Simulation summary

PET-MAD-S 1.6 (machine-learned potential) gives the Ga_Si defect in GeSiC in I-4m2 (1 in 10) an energy of substitution of -0.40 eV.
GAM predicts that the (010) surface of Ag3GeS4 in Pmn21 (13.6 Å film) (remark: doubtful: it includes the strain energy of another functional's geometry) has a specific surface energy of 0.14 J/m2.
DFT (PBEsol) gives Hf2TaNbGe2 in Immm an electronic DOS in a window of about ±0.2 eV centered on the Fermi energy of 0.473 states/eV per atom, a polycrystalline shear modulus in the Voigt-Reuss-Hill approximation of 67.47 GPa, a Young's modulus E in the Hill approximation of 177.9 GPa, a ν_VRH of 0.319, a vL (polycrystal) of 4.588 km/s and a S-wave velocity of the polycrystalline material of 2.368 km/s.
HSE06 hybrid DFT gives Ga substituting for Sn in Ag2HgSnSe2Te2 in Fmm2 (1 in 4) an electronic DOS in a window of about ±0.4 eV centered on the Fermi energy of 0.188 states/eV per atom.
DFT-LDA predicts that a neutral Ga vacancy (site 2 of 2) in CdGa4O7 in C2/c (24-atom cell) has a total spin moment per cell of 3 μ_B and a largest atomic spin magnetic moment of 0.810 μ_B.
r²SCAN+D3(BJ) gives the (10-10) surface of Ca2Cu3Ga in P63/mmc (13.8 Å film) an electron work function of 2.41 eV.
r²SCAN+SOC gives the (001) surface of Rh8Ni in I4/mmm (5.6 Å film) an electronic DOS in a window of about ±0.2 eV centered on the Fermi energy of 1.603 states/eV per atom.
r2SCAN meta-GGA predicts that the Vac_Ti^0 defect in a sheet of Hf2TiS6 (36-atom cell) (remark: doubtful: the moment doesn't fit the electron count, so bands are partly filled on this k-mesh) has a total spin moment per cell of 3 μ_B and a largest atomic spin magnetic moment of 0.382 μ_B.